Al2TiCo (P4/mmm, no. 123) by PET-OMat-S (machine-learned potential) -> softest optical mode frequency at q = 0 (negative if unstable) 189.5 1/cm
HfSi3O8 (Cmmm, no. 65) by HSEsol -> calculated VBM–CBM gap 5.0 eV
ZrHfN (Cmmm, no. 65) by PBE -> volume 16 Å3/atom
K2Si3C (R32, no. 155) by PBE -> volume 28 Å3/atom
Ba2Ta2O7 (Fd-3m) by MACE-MPA-0+D3(BJ) (machine-learned potential) -> K_0 144 GPa
Fe2PtNi (Pmmm) by WC (remark: doubtful: it includes the strain energy of another functional's geometry) -> formation energy per atom -0.1 eV/atom
HfTiNb2Si4 (Pmmm) by PBE -> volume 16 Å3/atom
Rh2Fe3Ge (Fd-3m, no. 227) by PBE -> volume 14 Å3/atom
NbTi2N3 (Pmmm, no. 47) by PBEsol -> volume 10 Å3/atom
CdMg3 (Pm-3m, no. 221) by r²SCAN+rVV10 -> elastic stiffness constant C44 26.93 GPa, VRH Poisson's ratio 0.323, longitudinal wave velocity of the polycrystalline aggregate 4.375 km s⁻¹, transverse sound velocity v_t of the polycrystalline aggregate 2.235 km s⁻¹, Debye temperature from elastic constants 268.8 K; vs measured: CdMg3 (P63/mmc): Debye temperature = 290 K (calorimetric, low-temperature limit)
SnCdBa2H8 (P4mm, no. 99) by PBE+D3(BJ) -> density 5.015 g/cm3, mean nearest-neighbor separation 2.189 Å, cell parameter a 4.125 Å, unit-cell parameter c 9.998 Å, mean Cd-site bond distance (CN = 5) 2.037 Å
Mn2Nb2TaSc (Imm2, no. 44), under biaxial strain of -3% in the (001) plane by PBEsol -> maximum first-shell bond length around niobium 3.051 Å, ε_⊥ (normal to the (001) plane) 3.969 %
Ag2S (Cmcm, no. 63), under biaxial strain of -1.5% in the (001) plane by RPBE -> total energy per atom referenced to zero strain 2.063 meV per atom, mean in-plane stress σ_∥ (positive = tensile) -1.101 GPa
HfSSe (P3m1, no. 156), uniaxial [11-20] strain of -1% by PBE+D3(BJ) -> calculated VBM–CBM gap 0.4 eV
As4P3Cl3 (Pc, no. 7), (001) biaxial strain, ε_∥ = +2.25%, ε_⊥ = 0 by PBE+D3(BJ) -> calculated direct band gap 0.706 eV
Ta2ScLaO8 (Cm, no. 8) by PBEsol -> calculated direct band gap 3.828 eV
Al2GaInN4 (Cm, no. 8), uniaxial [001] strain of +4.5% by PBE+D4 -> volume 12 Å3/atom
KRbH2 (P4/mmm, no. 123) by PBE -> K_0 13 GPa
Ga2Al2PSb3 (Amm2, no. 38), at 0.5 GPa by PBEsol -> volume 26 Å3/atom
Ga3PAs2 (I-4m2, no. 119) by LDA -> K_0 80 GPa
GeSi9 (Imm2, no. 44) by PBE (remark: doubtful: it includes the strain energy of another functional's geometry) -> formation energy per atom 0.0 eV/atom
Sn2NP (R-3m) by PET-OMat-S (machine-learned potential) (remark: without LO-TO splitting) -> highest optical phonon frequency at Γ 239 1/cm
Ni16Y4B3C (P-6m2, no. 187) by PBE -> largest on-site spin moment 0.000 Bohr magnetons
Ga6Na3K (I4mm, no. 107), under biaxial strain of -1.5% in the (001) plane by LDA -> volume 22 Å3/atom
B6PN5 (P31m, no. 157) by r2SCAN -> average electron effective mass 0.40 m0
AlZnScC2 (P-4m2, no. 115), at 4 GPa by GLLB-SC -> calculated direct band gap 1.728 eV
Sn3Zn2HgP6 (P-4m2, no. 115), under biaxial strain of -1% in the (110) plane by PBE -> ε_⊥ (normal to the (110) plane) 1.010 %
Nb2BiSbS4 (P-3m1, no. 164) by PBEsol -> electronic DOS in a window of about ±0.2 eV centered on the Fermi energy 0.242 states/eV per atom
orthorhombic WTe2, under biaxial strain of -3.6% in the (001) plane by LDA -> electronic DOS in a window of about ±0.4 eV centered on the Fermi energy 0.262 states/eV per atom
YCoAgB2 (I-4m2) by PBEsol -> density 7.474 g/cm3, mean nearest-neighbor separation 2.177 Å, cell parameter a 3.685 Å, unit-cell parameter c 9.075 Å, mean Y-site bond distance (CN = 16) 2.837 Å
Sn3Mo3C4Ge2 (P3m1) by LDA (remark: doubtful: the average over energy may be far from the value at the Fermi level itself, and can even change the other way) -> electronic DOS in a window of about ±0.4 eV centered on the Fermi energy 0.397 states/eV per atom
Sn2Si3C5 (Cm, no. 8) by PET-OMat-S (machine-learned potential) -> formation energy per atom 0.2 eV/atom